{"formula": "amorphous SiO2 with 4.1 OH per nm²", "case": "reaction Ru(tmm)(CO)3 → Ru(tmm)(CO)2* + CO (Ru(tmm)(CO)3 = tricarbonyl(trimethylenemethane)ruthenium) at a full inhibitor layer of HCOOH (bound by HCOOH + OH* → CHO2* + H2O; 4.1 per nm²), less one molecule per cell,, 1.45 nm² cell, gas at 10 Pa", "xc": "transition-state theory on HSE06-D3(BJ)//r²SCAN+rVV10", "remark": "not checked against measurements; one patch of a glass that a learned potential made; the slab has a lower form; with estimated vibrations", "log10 of the net rate per site in s⁻¹ at 150 °C, ignoring competing reactions": -17.4, "log10 of the net rate per site in s⁻¹ at 250 °C, ignoring competing reactions": -14.4, "log10 of the net rate per site in s⁻¹ at 350 °C, ignoring competing reactions": -12.4}
{"formula": "bare Ru(0001)", "case": "reaction Ru(EtCp)2 → C14H17Ru* + H* (by C-H scission; Ru(EtCp)2 = bis(ethylcyclopentadienyl)ruthenium) at a full inhibitor layer of methoxytrimethylsilane (bound by SiMe3(OMe) → SiC4H11O* + ½ H2; 2.5 per nm²), 1.57 nm² cell, gas at 10 Pa", "xc": "transition-state theory on optB88-vdW//r²SCAN+rVV10", "remark": "not checked against measurements; an unconfirmed saddle; assumes that the H is carried off; with estimated vibrations", "log10 of the net rate per site in s⁻¹ at 150 °C, ignoring competing reactions": -6.3, "log10 of the net rate per site in s⁻¹ at 250 °C, ignoring competing reactions": -5.4, "log10 of the net rate per site in s⁻¹ at 350 °C, ignoring competing reactions": -4.8}
{"formula": "amorphous Si₃N₄ with surface densities of 4.3 NH₂ and 4.3 NH per nm²", "case": "reaction Mo(CO)6 → Mo(CO)5* + CO at a full inhibitor layer of 2,2,6,6-tetramethyl-3,5-heptanedione (enol) (bound by Hthd + NH2* → C11H19O2* + NH3; 1.7 per nm²), less one molecule per cell,, 1.16 nm² periodic slab, gas held at 10 Pa", "xc": "transition-state theory on rev-vdW-DF2//r²SCAN+rVV10", "remark": "not checked against measurements; its edge-sharing tetrahedra may be unusually reactive; one patch of a glass that a learned potential made; the reference layer relaxed to a lower form; the slab has a lower form; with estimated vibrations", "log10 of the net rate per site in s⁻¹ at 150 °C, ignoring competing reactions": -10.3, "log10 of the net rate per site in s⁻¹ at 250 °C, ignoring competing reactions": -8.4, "log10 of the net rate per site in s⁻¹ at 350 °C, ignoring competing reactions": -7.1}
{"formula": "clean (110) facet of W", "case": "reaction Hf(NEtMe)4 → Hf(NEtMe)3* + NEtMe* (Hf(NEtMe)4 = tetrakis(ethylmethylamido)hafnium) at a full inhibitor layer of butylphosphonic acid (bound by BuPO3H2 → PC4H10O3* + ½ H2; 5.4 per nm²), less one molecule per cell,, 1.48 nm² periodic slab, gas held at 10 Pa", "xc": "transition-state theory on r²SCAN+rVV10", "remark": "not checked against measurements; a surface atom is drawn up, over an unknown barrier; from a constrained structure, not a true saddle; its electronic state is in doubt; the final products' energy is unknown; the inhibitors move aside, over an unknown barrier; the reference layer relaxed to a lower form; with estimated vibrations", "log10 of the net rate per site in s⁻¹ at 150 °C, ignoring competing reactions": -140.4, "log10 of the net rate per site in s⁻¹ at 250 °C, ignoring competing reactions": -114.9, "log10 of the net rate per site in s⁻¹ at 350 °C, ignoring competing reactions": -97.6}
{"formula": "amorphous Al₂O₃ surface with an OH density of 7.2 nm⁻²", "case": "reaction [C4H10O3P]* + Mo(CO)6 → [C4H10O3P]Mo(CO)5* + CO at a full inhibitor layer of butylphosphonic acid (bound by BuPO3H2 + OH* → PC4H10O3* + H2O; 5.4 per nm²), 1.11 nm² periodic slab, gas held at 10 Pa", "xc": "transition-state theory on rev-vdW-DF2//r²SCAN+rVV10", "remark": "not checked against measurements; a higher saddle may lie on the way; from a constrained structure, not a true saddle; one patch of a glass that a learned potential made; the constraint may raise the top; the reference layer relaxed to a lower form; the slab has a lower form; with estimated vibrations", "log10 of the net rate per site in s⁻¹ at 150 °C, ignoring competing reactions": -26.1, "log10 of the net rate per site in s⁻¹ at 250 °C, ignoring competing reactions": -21.2, "log10 of the net rate per site in s⁻¹ at 350 °C, ignoring competing reactions": -17.8}
{"formula": "amorphous HfO2 with 6.7 OH per nm²", "case": "reaction O-H* + Hf(NMe2)4 → O-Hf(NMe2)3* + HNMe2 (Hf(NMe2)4 = tetrakis(dimethylamido)hafnium) at a full inhibitor layer of pivalic acid (bound by tBuCOOH + OH* → C5H9O2* + H2O; 3.3 per nm²), less one molecule per cell,, 1.19 nm² cell, gas at 10 Pa", "xc": "transition-state theory on rev-vdW-DF2//r²SCAN+rVV10", "remark": "not checked against measurements; one patch of a glass that a learned potential made; with estimated vibrations", "log10 of the net rate per site in s⁻¹ at 150 °C, ignoring competing reactions": -10.6, "log10 of the net rate per site in s⁻¹ at 250 °C, ignoring competing reactions": -10.0, "log10 of the net rate per site in s⁻¹ at 350 °C, ignoring competing reactions": -9.5}
{"formula": "clean TiN(100)", "case": "reaction Ru(tmm)(CO)3 → Ru(tmm)(CO)2* + CO* (Ru(tmm)(CO)3 = tricarbonyl(trimethylenemethane)ruthenium), 1.16 nm² periodic slab, gas held at 10 Pa", "xc": "transition-state theory on optB88-vdW//r²SCAN+rVV10", "remark": "r2SCAN+rVV10 missed its lab check on sticking probabilities; the product can fall back, so it assumes a further step that takes 1 s", "log10 of the net rate per site in s⁻¹ at 150 °C, ignoring competing reactions": 2.3, "log10 of the net rate per site in s⁻¹ at 250 °C, ignoring competing reactions": -0.7, "log10 of the net rate per site in s⁻¹ at 350 °C, ignoring competing reactions": -2.7, "log10 of the net rate per site in s⁻¹ at 450 °C, ignoring competing reactions": -4.2}